Calculated properties

At the OFR2 level, RbKMgCl4 (I4mm) shows a volume of 27 Å³/atom.
At the RS-DDH level, RbZnGaBr6 (rubidium zinc gallium bromide) (P312) (fixed RbZnInBr6 cell) shows a theoretical smallest direct gap of 4.842 eV.
According to TM, OSc6Se3Te2 (C2/m) has a density of states within about 0.4 eV of the Fermi level of 0.555 states/eV per atom.
At the PET-OMat-S+D3(BJ) (machine-learned potential) level, Ga3Al2PAs4 (R3m) (-2.4% uniaxial strain along [11-20]) shows an energy relative to the unstrained cell of 4.617 meV/atom and a uniaxial stress, positive in tension of -2.784 GPa.